Crystal, Space group, System, Method, Remark, Result
Mg2CdO3, P-3m1, -, DFT (r2SCAN), -, modulus of rigidity (G) 90 GPa; Young's modulus E 227 GPa
Zn2GeSiP4, I-4, Ge on Zn's site, "the study of a defect (r²SCAN, against HSE06's band edges, with one trapped carrier's self-interaction removed)", -, "E_form (mid-gap Fermi level, growth conditions favoring the defect) 0.98 eV; E_form (lowest-energy defect site, midgap E_F, growth conditions favouring the defect) 0.93 eV"
Sc11Ga20VO48, F222, -, DFT (r2SCAN), -, bulk modulus K 180 GPa
Pt2CdH2, I4/mmm, -, DFT (r2SCAN), -, mass density 14.79 g/cm^3; E_compound − E_competing phases 156 meV atom⁻¹; E_coh 3.44 eV/atom; density of states at the Fermi energy 0.17 per eV per atom
scheelite-type gadolinium orthoarsenate, -, -, hybrid DFT (HSE06), -, calculated energy band gap 6.09 eV
(103) ZrCuSiAs surface, P4/nmm, -, DFT (r2SCAN), -, surface energy 1.49 J/m^2
ZnMnAl4Se8, P-4, -, DFT (r2SCAN), -, heat of formation -1.00 eV/atom
double perovskite strontium aluminum niobate, -, -, DD-r²SCANH with spin-orbit coupling, -, lowest direct band-to-band transition energy minus band gap in DD-r2SCANH 0.00 eV
CaZn2Ga, Pnma, (001) surface, DFT (r2SCAN), "on (001), next to Ca, Ga and Zn", "dissociative adsorption barrier of gas-phase N2 (r2SCAN) 1.18 eV; dissociation barrier of adsorbed N2 (r2SCAN) 1.46 eV; N2 dissociation TS energy (r2SCAN) 1.179 eV; adsorption energy ΔE_ads of N2 dissociated into neighboring fragments, calculated with r2SCAN 0.42 eV"
NiAs-type VP, P63/mmc, interstitial He, DFT-PBEsol, -, binding energy (BE) of one additional He atom -3.93 eV; V(host + one He atom) − V(host) 7.2 Å3; difference in total cell magnetic moment (with minus without one interstitial He atom) 0.00 μB
CuIn2S3I, Cm, -, hybrid DFT (HSE06), -, "calculated smallest direct band-gap energy E_g,dir 1.52 eV; calculated band gap with SOC 1.50 eV; mass density 4.64 g/cm^3; E_compound − E_competing phases 36 meV atom⁻¹"
Nb3N2, R-3c, (11-26) surface, DFT (r2SCAN), -, electron work function 3.46 eV
Mg3Pt4Ga, R3, -, DFT (r2SCAN), -, net spin moment 0.00 μ_B/atom
Ge2Te3, C2/c, -, hybrid DFT (HSE06), -, calculated energy band gap 1.26 eV
La3AlC3, P2_1/c, -, DFT (r2SCAN), -, modulus of rigidity (G) 26 GPa; Young's modulus E 70 GPa
Sn7WO16, Immm, (011) surface, DFT (r2SCAN), -, surface energy 1.02 J/m^2